formula; case; method; remark; principal ²⁹Si hyperfine value (smallest in size) [MHz]; principal ²⁹Si hyperfine value (middle in size) [MHz]; principal ²⁹Si hyperfine value (largest in size) [MHz]
c-elemental silicon; vacancy–lithium complex (V_Si–Li_i), charge +1, spin 1, about Cs symmetry, nucleus: Si with 3 Si at 2.35 to 2.36 Å, 3.97 Å from the atom with the most spin; HSE; "rough, as it's sensitive to the k-mesh; the isotropic part lacks core polarization"; 8.45; 8.45; 38.9